Formula & Symmetry & System & Theory & Γ_4ph/Γ_total of heat-carrying phonons at 300 K (r2SCAN, BTE) [%] & Phonon mean-free-path at a normalised accumulated thermal conductivity of 0.5 at 300 K (Peierls–Boltzmann equation, r²SCAN) [nm] \\
\hline
GaGd3O6 & R-3, No. 148 & temperature: 300 & DFT-r2SCAN & 4.0 & 75.8 \\
AlCu3Se4 & I-42m, No. 121 & temperature: 300, grain: 1 & DFT-r2SCAN & 18.2 & 136.7 \\
GaHgSbTe & R3m, No. 160 & temperature: 300, grain: 1 & r2SCAN+rVV10 & 31.2 & 14.0 \\
Mg2MnF6 & P42/mnm & temperature: 300 & DFT-r2SCAN & 8.8 & 17.0 \\